{"compound": "CrCoN2", "space_group": "P63mc", "system": "using the CoMoN2 cell parameters", "method": "HSE06 hybrid DFT", "DOS within ~0.2 eV of E_F [states/eV per atom]": 0.046, "electron spin polarization in an energy window around E_F [%]": -18.41, "maximum local spin moment [μ_B]": 2.404}
{"compound": "CdZnAg2", "space_group": "I-4m2", "system": "using the Ag2ZnIn cell parameters", "method": "HSE03", "DOS within ~0.2 eV of E_F [states/eV per atom]": 0.256, "mean Fermi velocity ⟨v_F⟩ [10⁵ m/s]": 14.36}
{"compound": "InZn2Hf3", "space_group": "P4/mmm", "method": "WC", "DOS within ~0.2 eV of E_F [states/eV per atom]": 0.763}
{"compound": "In2Cu2Co", "space_group": "P3m1", "system": "external pressure of 8 GPa", "method": "MVS", "DOS within ~0.2 eV of E_F [states/eV per atom]": 0.664, "electron spin polarization in an energy window around E_F [%]": -53.04}
{"compound": "GaCo2Ti3", "space_group": "P4/mmm", "method": "AM05", "DOS within ~0.2 eV of E_F [states/eV per atom]": 1.020}
{"compound": "NiCu3", "space_group": "Pmmm", "method": "WC", "DOS within ~0.2 eV of E_F [states/eV per atom]": 0.530, "mean Fermi velocity ⟨v_F⟩ [10⁵ m/s]": 4.687}
{"compound": "PbVMg", "space_group": "P4/nmm", "system": "external pressure of 4 GPa", "method": "HSE12s+SOC", "DOS within ~0.2 eV of E_F [states/eV per atom]": 0.343}
{"compound": "GaRuTi", "space_group": "Imma", "system": "using the ScRuGa cell parameters", "method": "DFT (PBEsol)", "DOS within ~0.2 eV of E_F [states/eV per atom]": 1.183, "intraband plasma frequency ω_p (isotropic average) [eV]": 3.384, "⟨ρλ⟩ (orientational average) [10⁻¹⁶ Ω m²]": 10.73}
{"compound": "NiLaSr2", "space_group": "P4mm", "system": "using the Ca2LaNi cell parameters", "method": "r2SCAN meta-GGA", "DOS within ~0.2 eV of E_F [states/eV per atom]": 0.876, "mean Fermi velocity ⟨v_F⟩ [10⁵ m/s]": 2.664, "intraband plasma frequency ω_p (isotropic average) [eV]": 2.639, "Drude plasma frequency for light polarized in the basal plane [eV]": 2.740, "Drude ħω_p (c-axis component) [eV]": 2.423, "⟨ρλ⟩ (orientational average) [10⁻¹⁶ Ω m²]": 20.65}
{"compound": "Rh2TiGe2", "space_group": "I4/mmm", "system": "(001) plane strained biaxially by +1%", "method": "DFT-LDA", "DOS within ~0.2 eV of E_F [states/eV per atom]": 0.629}
{"compound": "Al3In2NiY3", "space_group": "P-62m", "method": "r2SCAN meta-GGA", "DOS within ~0.2 eV of E_F [states/eV per atom]": 0.302}
{"compound": "Pd2YMg", "space_group": "Fm-3m", "method": "r2SCAN meta-GGA", "DOS within ~0.2 eV of E_F [states/eV per atom]": 0.504, "mean Fermi velocity ⟨v_F⟩ [10⁵ m/s]": 7.140, "Voigt–Reuss–Hill shear modulus [GPa]": 23.64, "isotropic Young's modulus in the Voigt–Reuss–Hill (VRH) scheme [GPa]": 65.56, "second-order elastic constant C11 [GPa]": 125.9, "second-order elastic constant C12 [GPa]": 81.61}